Simulation summary

transition-state theory on ωB97M-V//r2SCAN+rVV10 predicts that bis(acetylacetonato)dioxomolybdenum adsorbed on a full inhibitor layer of acetic acid (bound by AcOH + OH* → C2H3O2* + H2O; 5.4 per nm²) on amorphous Al₂O₃ with 7.2×10¹⁴ OH/cm² (1.11 nm² cell) (remark: not checked against measurements; crowded by its periodic images; one patch of a glass that a learned potential made; the reference layer relaxed to a lower form; the slab has a lower form; with estimated vibrations) has an Arrhenius activation energy for molecular desorption (250 °C) of 0.97 eV, a log10 of the first-order rate constant for molecular desorption in s⁻¹ at 150 °C of 7.0, a log10 of the first-order rate constant for molecular desorption in s⁻¹ at 250 °C of 9.2 and a log10 of the first-order rate constant for molecular desorption in s⁻¹ at 350 °C of 10.7.